Relaxed structures from a DFT study of P on Te's site next to P on Te's site in CdTe (F-43m)

They can include metastable forms, forms that only their symmetry keeps from distorting, and reference structures, such as a clean host or a free molecule. Many lattices were held, and may come from another functional. Learned potentials proposed many of the starting structures, and made any amorphous part.

A supercell with the defect (32 Cd, 2 P and 30 Te atoms, charge +2), relaxed in r2SCAN:
64
Lattice="0 0 13.1147 0 13.1149 0 -13.1149 0 0" pbc="T T T"
Cd -0.035 6.554 0.012
Cd -3.271 3.472 0.169
Cd -3.243 9.817 0.388
Te -5.323 8.136 1.321
Te -8.302 11.596 1.517
Te -11.41 8.157 1.625
Te -4.796 1.588 1.656
Te -11.564 1.695 1.719
Te -8.221 4.796 1.659
Te -1.791 5.243 1.826
P -2.157 10.67 2.588
Cd -6.892 9.719 3.009
Cd -12.869 10.082 3.005
Cd -0.226 3.379 3.24
Cd -3.197 12.963 3.231
Cd -9.852 0.033 3.284
Cd -6.425 3.275 3.259
Cd -9.808 6.499 3.288
Cd -3.712 7.015 3.281
P -3.099 9.509 4.215
Te -5.047 11.154 4.675
Te -8.065 1.565 4.879
Te -1.677 1.592 4.886
Te -11.436 4.781 4.865
Te -4.878 5.006 4.911
Te -8.221 8.133 4.928
Te -11.442 11.492 4.953
Cd -13.046 0.114 6.533
Cd -9.711 3.211 6.525
Cd -3.276 3.285 6.488
Cd -9.808 9.797 6.532
Cd -6.519 6.583 6.59
Cd -2.966 9.944 6.723
Cd -6.669 0.005 6.753
Cd -12.717 6.102 6.912
Te -4.78 8.261 8.128
Te -4.871 1.605 8.17
Te -11.41 1.673 8.216
Te -8.189 4.937 8.182
Te -1.712 4.916 8.235
Te -11.543 8.248 8.191
Te -8.165 11.346 8.271
Te -1.533 11.653 8.299
Cd -6.581 3.231 9.771
Cd -0.008 3.294 9.827
Cd -9.906 6.547 9.79
Cd -9.802 13.082 9.815
Cd -3.297 6.653 9.924
Cd -6.375 9.817 9.911
Cd -0.112 9.81 9.896
Cd -3.325 0.029 9.95
Te -8.225 8.185 11.35
Te -4.903 4.84 11.404
Te -11.467 11.421 11.444
Te -8.198 1.626 11.463
Te -1.707 1.772 11.53
Te -11.5 4.92 11.497
Te -1.696 8.267 11.615
Te -4.781 11.423 11.628
Cd -12.756 0.386 12.713
Cd -6.789 6.306 12.878
Cd -6.488 0.046 13.07
Cd -9.876 3.233 13.109
Cd -9.79 9.79 13.068

A supercell with the defect (32 Cd, 2 P and 30 Te atoms, charge +2), relaxed in HSE06:
64
Lattice="0 0 13.1147 0 13.1149 0 -13.1149 0 0" pbc="T T T"
Cd -0.038 6.551 0.006
Cd -3.278 3.438 0.165
Cd -3.229 9.814 0.377
Te -5.298 8.133 1.328
Te -8.293 11.582 1.526
Te -11.405 8.154 1.611
Te -4.805 1.572 1.671
Te -11.549 1.704 1.715
Te -8.218 4.811 1.655
Te -1.781 5.208 1.806
P -2.137 10.664 2.579
Cd -6.877 9.701 3.008
Cd -12.849 10.083 2.99
Cd -0.217 3.365 3.25
Cd -3.207 12.937 3.246
Cd -9.852 0.023 3.276
Cd -6.425 3.287 3.252
Cd -9.816 6.501 3.285
Cd -3.674 6.983 3.259
P -3.066 9.47 4.191
Te -4.997 11.063 4.669
Te -8.112 1.614 4.867
Te -1.686 1.586 4.886
Te -11.467 4.814 4.87
Te -4.879 5.01 4.905
Te -8.23 8.131 4.926
Te -11.443 11.498 4.948
Cd -13.058 0.107 6.535
Cd -9.754 3.246 6.53
Cd -3.276 3.293 6.479
Cd -9.813 9.802 6.522
Cd -6.526 6.579 6.584
Cd -2.959 9.893 6.713
Cd -6.797 0.164 6.844
Cd -12.744 6.139 6.915
Te -4.783 8.241 8.134
Te -4.864 1.629 8.188
Te -11.419 1.667 8.215
Te -8.19 4.934 8.184
Te -1.709 4.909 8.236
Te -11.529 8.254 8.202
Te -8.171 11.357 8.266
Te -1.54 11.625 8.282
Cd -6.574 3.252 9.794
Cd -0.006 3.291 9.829
Cd -9.892 6.548 9.798
Cd -9.81 13.081 9.823
Cd -3.322 0.002 9.936
Cd -3.295 6.637 9.925
Cd -6.369 9.822 9.899
Cd -0.101 9.816 9.9
Te -8.217 8.196 11.347
Te -4.902 4.847 11.424
Te -8.196 1.626 11.463
Te -1.712 1.759 11.514
Te -11.498 4.92 11.491
Te -11.471 11.432 11.454
Te -1.691 8.262 11.603
Te -4.785 11.421 11.626
Cd -12.762 0.4 12.721
Cd -6.778 6.333 12.889
Cd -6.493 0.04 13.075
Cd -9.864 3.246 13.105
Cd -9.786 9.795 13.063

A supercell with the defect (32 Cd, 2 P and 30 Te atoms, charge +2), relaxed in PBEsol:
64
Lattice="0 0 13.1147 0 13.1149 0 -13.1149 0 0" pbc="T T T"
Cd -0.038 6.557 0.01
Cd -3.273 3.431 0.156
Cd -3.239 9.813 0.384
Te -5.318 8.15 1.327
Te -8.297 11.587 1.514
Te -11.417 8.164 1.618
Te -4.804 1.575 1.669
Te -11.531 1.715 1.704
Te -8.217 4.817 1.657
Te -1.788 5.207 1.8
P -2.177 10.659 2.598
Cd -6.897 9.714 3.014
Cd -12.888 10.079 3.009
Cd -0.209 3.37 3.24
Cd -3.714 6.971 3.249
Cd -9.85 0.027 3.27
Cd -6.435 3.277 3.252
Cd -9.822 6.508 3.285
Cd -3.228 12.936 3.267
P -3.123 9.462 4.208
Te -5.053 11.11 4.686
Te -8.099 1.595 4.872
Te -1.678 1.589 4.879
Te -11.441 4.791 4.872
Te -4.887 4.998 4.909
Te -8.232 8.132 4.927
Te -11.443 11.501 4.941
Cd -13.06 0.104 6.532
Cd -9.734 3.228 6.538
Cd -3.264 3.29 6.483
Cd -9.818 9.805 6.524
Cd -6.529 6.577 6.581
Cd -3.027 9.941 6.713
Cd -6.737 0.102 6.802
Cd -12.689 6.103 6.949
Te -4.801 8.242 8.144
Te -4.857 1.621 8.184
Te -11.417 1.664 8.211
Te -8.181 4.929 8.188
Te -1.697 4.906 8.243
Te -11.503 8.245 8.222
Te -8.168 11.357 8.264
Te -1.543 11.624 8.28
Cd -6.564 3.243 9.786
Cd -13.104 3.297 9.83
Cd -9.872 6.541 9.81
Cd -9.792 13.097 9.811
Cd -3.314 0.006 9.939
Cd -3.284 6.645 9.918
Cd -6.387 9.822 9.904
Cd -0.1 9.814 9.892
Te -4.894 4.847 11.417
Te -8.214 8.195 11.37
Te -11.454 11.439 11.427
Te -8.184 1.629 11.463
Te -1.699 1.767 11.504
Te -11.491 4.926 11.498
Te -1.69 8.269 11.608
Te -4.783 11.417 11.623
Cd -12.723 0.425 12.689
Cd -6.769 6.321 12.891
Cd -6.484 0.039 13.071
Cd -9.853 3.252 13.097
Cd -9.804 9.802 13.065

A supercell with the defect (32 Cd, 2 P and 30 Te atoms, charge +2), relaxed in RPBE:
64
Lattice="0 0 13.1147 0 13.1149 0 -13.1149 0 0" pbc="T T T"
Cd -9.905 3.206 0.016
Cd -3.265 3.52 0.192
Cd -3.211 9.828 0.404
Te -5.321 8.13 1.287
Te -8.313 11.624 1.502
Te -4.787 1.599 1.64
Te -11.402 8.135 1.627
Te -11.597 1.667 1.738
Te -8.231 4.774 1.674
Te -1.79 5.289 1.849
P -2.136 10.69 2.6
Cd -6.892 9.731 2.969
Cd -12.85 10.057 3.021
Cd -0.241 3.391 3.23
Cd -3.184 12.992 3.219
Cd -9.856 0.036 3.309
Cd -6.42 3.261 3.269
Cd -9.797 6.501 3.309
Cd -3.72 7.039 3.293
P -3.098 9.523 4.221
Te -5.051 11.187 4.649
Te -8.033 1.532 4.896
Te -1.669 1.597 4.892
Te -11.432 4.767 4.856
Te -4.864 5.003 4.906
Te -8.19 8.143 4.923
Te -11.436 11.479 4.975
Cd -13.019 0.135 6.536
Cd -9.682 3.205 6.519
Cd -3.275 3.28 6.498
Cd -9.785 9.786 6.541
Cd -6.497 6.582 6.592
Cd -2.869 9.958 6.721
Cd -6.612 13.006 6.724
Cd -12.784 6.133 6.838
Te -4.757 8.296 8.091
Te -4.883 1.587 8.151
Te -11.396 1.692 8.228
Te -1.737 4.937 8.235
Te -8.191 4.958 8.179
Te -11.585 8.261 8.155
Te -8.172 11.328 8.306
Te -1.512 11.703 8.327
Cd -6.597 3.215 9.746
Cd -0.029 3.299 9.82
Cd -9.946 6.565 9.762
Cd -9.828 13.07 9.837
Cd -3.326 6.682 9.922
Cd -6.352 9.805 9.917
Cd -0.123 9.813 9.898
Cd -3.351 0.052 9.97
Te -8.223 8.17 11.336
Te -4.903 4.825 11.382
Te -8.21 1.63 11.464
Te -1.729 1.791 11.549
Te -11.496 4.909 11.492
Te -11.48 11.399 11.473
Te -1.701 8.269 11.621
Te -4.766 11.408 11.645
Cd -12.83 0.33 12.754
Cd -6.812 6.261 12.865
Cd -6.48 0.055 13.052
Cd -0.028 6.543 13.11
Cd -9.773 9.769 13.077
